Simulation summary

formula	case	method	remark	result
amorphous SiO2 with 4.1 OH per nm²	reaction O-H* + MoO2Cl2 → O-MoO2Cl* + HCl at a full inhibitor layer of trimethoxy(phenyl)silane (bound by SiPh(OMe)3 + H* → SiC8H11O2* + CH4O; 2.1 per nm²), 1.45 nm² cell, gas at 10 Pa	transition-state theory on rev-vdW-DF2//r2SCAN+rVV10	not checked against measurements; one patch of a glass that a learned potential made; the slab has a lower form; with estimated vibrations	Arrhenius activation energy of the reaction from the adsorbed state (400 °C) 0.47 eV; log10 of the rate constant of the reaction from the adsorbed state in s⁻¹ (400 °C) 9.7; log10 of the reverse rate constant in s⁻¹ (400 °C) 10.9; log10 of the reaction probability per collision (400 °C) -5.3
a-Si3N4 slab terminated by NH2 (4.3 nm⁻²) and NH (4.3 nm⁻²)	reaction N-H* + MoO2Cl2 → N-MoO2Cl* + HCl at a full inhibitor layer of hexafluoroacetylacetone (enol) (bound by Hhfac + NH2* → C5HO2F6* + NH3; 1.7 per nm²), less one molecule per cell,, 1.16 nm² cell, gas at 10 Pa	transition-state theory on optB88-vdW//r2SCAN+rVV10	not checked against measurements; from a constrained structure, not a true saddle; its edge-sharing tetrahedra may be unusually reactive; one patch of a glass that a learned potential made; the slab has a lower form; with estimated vibrations	Arrhenius activation energy of the reaction from the adsorbed state (400 °C) 1.05 eV; log10 of the rate constant of the reaction from the adsorbed state in s⁻¹ (400 °C) 5.4; log10 of the reaction probability per collision (400 °C) -3.9